alpha-Al, (311) surface by DFT-r2SCAN -> surface formation energy 1.12 J/m^2 [experimental value: Al (fcc, Fm-3m): mean surface energy 1.14 J/m²]
V5InC2 [Immm, #71] by DFT-r2SCAN -> total magnetic moment per atom 0.00 Bohr magnetons per atom
V5Cr [Cmmm, #65] by r2SCAN+rVV10 -> E_form 0.01 eV atom⁻¹
Mo2TeSe3 [Pbcm, #57] by r2SCAN+rVV10 -> total magnetic moment per atom 0.00 Bohr magnetons per atom
SnS2 [R-3m, #166] by PBEsol, with the gap widened to HSE06's -> high-frequency dielectric constant with the band gap corrected to the HSE06 value 6.3, static dielectric constant with the band gap corrected to the HSE06 value 13.1
Sr3Ge2P4 [P21/c, #14] by DFT-r2SCAN -> r2SCAN electronic dielectric constant 8.74
Pt2InTe3 [P-3m1] by r2SCAN+rVV10 -> total magnetic moment per atom 0.00 Bohr magnetons per atom
HfSiAs [P4/nmm, #129] by Eliashberg theory (on r2SCAN's linear response, with PBEsol's spin-orbit correction) -> electronic heat capacity coefficient calculated with r2SCAN, after any correction for spin-orbit interaction 3.05 mJ/(mol K²), anisotropic Eliashberg T_c (r2SCAN, with any spin-orbit correction) 1.0 K, electron-phonon interaction constant λ 0.46, T_c (isotropic Migdal–Eliashberg) 0.8 K, clean-limit London penetration depth (r2SCAN, with any spin-orbit correction) 47 nm, intrinsic coherence length ξ_0 (r²SCAN, SOC-corrected where applicable) 867 nm
NaHgIn [Pnma, #62], (210) surface by DFT-r2SCAN -> work function φ 3.45 eV
Ba5Al9 [R-3m, #166] by DFT-r2SCAN -> total magnetic moment per atom 0.00 Bohr magnetons per atom
InAl3N4 [Cm, #8] by TASK -> calculated energy difference ΔE_g between the smallest direct and fundamental band gaps in TASK 0.00 eV
BaMg10Ag2 [Fmmm, #69], (101) surface by DFT-r2SCAN -> work function φ 3.35 eV
Ag5Ga [C2/m, #12] by DFT-r2SCAN -> cell volume per atom 17.1 Å³ per atom
Sc2RuZn3 [P63/mmc, #194], spin-orbit: if heavy by isotropic Eliashberg theory in r2SCAN -> T_c (isotropic Migdal–Eliashberg) 3.2 K
Sr3AsP2 [P-62m, #189] by DD-r2SCANH with spin-orbit coupling -> smallest vertical gap relative to the band gap E_g, both from DD-r2SCANH 0.78 eV
CaMnF6 [R-3, #148] by Boltzmann equation in r2SCAN+U (remark: without scattering by spins) -> r2SCAN+U anisotropy ratio (max/min) of the lattice thermal conductivity at 300 K 1.44, smallest eigenvalue of the κ_lat tensor (r2SCAN+U, T = 300 K) 1.51 W m⁻¹ K⁻¹, orientation-averaged phonon thermal conductivity at T = 300 K from r²SCAN+U Boltzmann transport calculations 1.74 W m⁻¹ K⁻¹
KZrVF7 [Pnna, #52] by r2SCAN+U -> E_form -3.59 eV atom⁻¹
K3Cd2SbO6 [C2/m, #12] by DFT-r2SCAN -> total magnetic moment per atom 0.00 Bohr magnetons per atom
MgHg2Cd2Te5 [Cm, #8] by an optimally tuned hybrid with spin-orbit coupling -> calculated E_g 1.07 eV
Cu3NbTe2Se2 [Cmm2, #35] by Boltzmann equation in r2SCAN -> wave-like tunneling fraction of the lattice thermal conductivity at 300 K from the Boltzmann transport equation with r2SCAN 0.92 %, κ_L,max/κ_L,min at 300 K (r2SCAN, BTE) 1.08, minimum principal component of κ_ph(300 K) from the BTE at the r²SCAN level 4.60 W m⁻¹ K⁻¹, average phonon linewidth-to-frequency ratio at 300 K from the Boltzmann transport equation with r2SCAN 1.37 %, average lattice thermal conductivity at 300 K from the Boltzmann transport equation with r2SCAN 4.83 W m⁻¹ K⁻¹
Cu2HgSiSeS3 [Pmn21, #31] by r2SCANh -> calculated E_g 1.32 eV
MnNiSb2 [P-3m1, #164] by DFT-r2SCAN -> maximum local moment m_max 3.85 Bohr magnetons, saturation magnetic polarisation J_s 0.00 T, absolute DOS spin polarization at E_F 0.00 %, magnetic energy difference ΔE = E_other − E_FM (lowest-energy other order) -39 meV per magnetic atom
Al3BC3 [P63/mmc, #194] by DFT-r2SCAN -> compression modulus 159 GPa [experimental value: Al3BC3 (phase not stated): bulk modulus 123 GPa (ceramic)]
Sc5TiN6 [C2/m, #12], (10-1) surface by DFT-r2SCAN -> surface formation energy 1.38 J/m^2